Calculated properties

PBEsol run on trigonal Ca2 I1 Sb1 (P3m1) (remark: doubtful) finished: hole effective mass mh* harmonically averaged over directions = 0.811 m_e
PBE run on rhombohedral Ba1 Cl2 F2 Mg1 (R-3m) (remark: doubtful) finished: hole effective mass mh* harmonically averaged over directions = 7.779 m_e
PBE run on hexagonal O4 Si1 Sn1 (P63mc), on the lattice of SiGeO4 (remark: doubtful) finished: hole effective mass mh* harmonically averaged over directions = 3.158 m_e
LDA run on Mn2ZrTiO6 (R3) (remark: not the ground state) finished: hole effective mass mh* harmonically averaged over directions = 2.054 m_e, highest spin moment of any atom = 4.701 μB
AM05 run on rock-salt NaBr (Fm-3m), -2.4% biaxial strain in the (001) plane finished: hole effective mass mh* harmonically averaged over directions = 0.990 m_e, elastic strain energy = 5.783 meV/atom, ⟨σ∥⟩ (tension positive) = -1.247 GPa
PBEsol run on ScAl2GaO6 (R3), +3.38% shear strain between [1-100] and [0001] (remark: doubtful) finished: hole effective mass mh* harmonically averaged over directions = 3.866 m_e
SCAN run on orthorhombic Ge1 O8 Si2 Sn1 (Pmmm) finished: hole effective mass mh* harmonically averaged over directions = 1.351 m_e
PBEsol run on monoclinic O6 Se1 W1 (P21) (remark: doubtful) finished: hole effective mass mh* harmonically averaged over directions = 1.976 m_e
GFN1-xTB (tight binding) run on monoclinic Ge1 Si1 (C2/m), +1.5% biaxial strain in the (100) plane, other dimensions held finished: hole effective mass mh* harmonically averaged over directions = 0.153 m_e, elastic strain energy = 5.694 meV/atom, ⟨σ∥⟩ (tension positive) = 2.518 GPa
PBEsol run on rhombohedral C1 O8 Si3 (R3m) (remark: doubtful) finished: hole effective mass mh* harmonically averaged over directions = 1.365 m_e
PBEsol run on YBiIn2O6 (P-3m1), +3% biaxial strain in the (0001) plane finished: hole effective mass mh* harmonically averaged over directions = 1.775 m_e, elastic strain energy = 15.27 meV/atom, ⟨σ∥⟩ (tension positive) = 5.340 GPa
LDA run on rhombohedral C5 Si3 Ti2 (R3m), +3% biaxial strain in the (0001) plane finished: hole effective mass mh* harmonically averaged over directions = 1.753 m_e
r2SCAN run on tetragonal Hf1 O7 Sr3 Ti1 (I4mm), -2% biaxial strain in the (110) plane finished: hole effective mass mh* harmonically averaged over directions = 1.444 m_e, elastic strain energy = 11.11 meV/atom, ⟨σ∥⟩ (tension positive) = -6.419 GPa
PBE run on orthorhombic Ge1 O8 Si1 Sn2 (Cmm2), -1% biaxial strain in the (001) plane finished: hole effective mass mh* harmonically averaged over directions = 1.539 m_e, elastic strain energy = 2.360 meV/atom, ⟨σ∥⟩ (tension positive) = -3.225 GPa
PBEsol run on spinel magnesium thioaluminate finished: hole effective mass mh* harmonically averaged over directions = 0.802 m_e
r2SCAN run on Bi1 Cl4 Li1, two-dimensional crystal finished: hole effective mass mh* harmonically averaged over directions = 1.139 m_e